Q: What does ωB97X-D3(BJ) give for gaseous WH2F3 (name: trifluorodihydridotungsten)?
A: The distance between the central W atom and a coordinating H atom is 1.679 angstrom, the shortest W–F bond length (central atom to ligand) is 1.819 angstrom, the largest W–F separation between centre and ligand is 1.884 angstrom, the smallest F–W–F bond angle is 105 °, the maximum F-W-F angle is 149 ° and the smallest F–W–H valence angle is 83 °.

Q: What does PBE0-D3(BJ) give for gaseous WHF4?
A: The distance from the central W to the ligand H atom is 1.671 angstrom, the r_min(W–F), centre to ligand is 1.810 angstrom, the maximum centre–ligand W–F bond distance is 1.886 angstrom, the intrinsic atomic orbital charge on the central W is 1.93 e and the QTAIM charge on the central W is 2.77 e.

Q: What does ωB97X-D3(BJ) give for gaseous WH2F4 (name: tetrafluorodihydridotungsten)?
A: The distance between the central W atom and a coordinating H atom is 1.670 angstrom, the distance between the central W atom and a coordinating F atom is 1.855 angstrom, the smallest F–W–F bond angle is 83 °, the maximum F-W-F angle is 151 °, the smallest F–W–H valence angle is 82 ° and the largest angle subtended at W by F and H is 125 °.

Q: What does ωB97X-D3(BJ) give for the gas-phase ligand exchange WH2Cp2 + AlCl3 → WHCp2Cl + AlHCl2?
A: The r(W–H) of the reacting bond in the first reactant is 1.70 angstrom, the W-H Mayer BO (reacting bond, reactant 1) is 0.90, the Hirshfeld charge q_W in reactant 1 is 0.17 e, the reacting Al-Cl bond distance in reactant 2 is 2.07 angstrom, the Al-Cl Mayer BO (reacting bond, reactant 2) is 1.27 and the Hirshfeld partial charge on the Al atom of the second reactant is 0.54 e.